crystal & system & method & remark & O 1s binding energy (referenced to the vacuum level of the adsorbate-free surface, calibrated to one measured line) [eV] & O 1s core-level shift with respect to the substrate line [eV] \\
\hline
α-cristobalite SiO2(101) with 4.9 single silanols per nm² & surface O atom (bonded to Si, and to Mg of the adsorbate; 0.4 Å below the adsorbate-free surface's top heavy atom) beside the adsorbed product of the step Mg-O-H* + HfCl4 → Mg-O-HfCl3* + HCl (earlier: MgCp2 binds at O-H and loses Cp as CpH, then H2O replaces the grafted group's Cp with OH, releasing CpH), coverage 0.61 per nm² & PBEsol ΔSCF on r2SCAN+rVV10 geometries & its lab check passed, but had no case like this; the product may have lower forms & 535.88 & -2.07 \\